Simulation summary

1. rock-salt yttrium monosulfide, r2SCAN structure: r²SCAN with spin–orbit coupling + Boltzmann transport with a constant mean free path (remark: the same calculation in r2SCAN missed its lab check) weak-field ordinary Hall coefficient at 295 K -2.09 ×10⁻¹⁰ m³/C
2. alpha-Al2BaGe2, r2SCAN structure, axes b < a < c: r²SCAN with spin–orbit coupling + Boltzmann transport with a constant mean free path (remark: the same calculation in r2SCAN missed its lab check; its Fermi surface is small, so slight doping could change this greatly; the mean Hall coefficient's sign depends on the scattering that is assumed; so anisotropic that a polycrystal's value can lie far from the mean) weak-field ordinary Hall coefficient at 295 K with the magnetic field along the a axis 167 ×10⁻¹⁰ m³/C, ordinary low-field Hall coefficient RH for B ∥ b at 295 K (negative for electrons) 58.4 ×10⁻¹⁰ m³/C, low-field ordinary Hall coefficient RH at 295 K for B ∥ c -114 ×10⁻¹⁰ m³/C, ordinary Hall coefficient R0 in the weak-field limit at 295 K, averaged over directions (negative for electron-like carriers) 37.0 ×10⁻¹⁰ m³/C